Compound, System, Theory, Remark, "log10 surface reaction rate constant (s⁻¹, from the adsorbed state, 100 °C)", "log10 surface reaction rate constant (s⁻¹, from the adsorbed state, 200 °C)", "log10 surface reaction rate constant (s⁻¹, from the adsorbed state, 300 °C)", "log10 surface reaction rate constant (s⁻¹, from the adsorbed state, 400 °C)"
OH-terminated α-cristobalite SiO2(101) with 4.9 OH nm⁻² as single silanols, "reaction O-H* + AlMe2Cl → O-AlMe2* + HCl (first ligand exchange), 1.63 nm² supercell", transition-state theory on HSE06-D3(BJ)//r2SCAN+rVV10 with a ωB97M-V cluster correction, r2SCAN+rVV10 missed its lab check on barriers; this method's largest rise lies between other states, 4.2, 5.9, 7.0, 7.9